DFT-PBE predicts that rhombohedral aluminum vanadium carbide AlVC₂ (space group #160) has a hole effective mass (harmonic mean over directions) of 1.297 mₑ.